Q: What does r2SCAN give for dissolved Zn in Ru2Al3 in I4/mmm (rich limits set by the pure elements or spontaneous vacancies, ignoring other compounds) (remark: this method missed its lab check; this route is in doubt)?
A: The equilibrium activation energy Q for diffusion via Ru vacancies in the Ru-rich limit, measured from its lowest-energy site is 7.21 eV, the activation energy for Al-vacancy-mediated diffusion at equilibrium under Ru-rich conditions, referenced to the most stable site is 2.92 eV, the activation energy for Ru-vacancy-mediated diffusion at equilibrium under Al-rich conditions, referenced to the most stable site is 3.69 eV and the equilibrium activation energy Q for diffusion via Al vacancies in the Al-rich limit, measured from its lowest-energy site is 5.77 eV.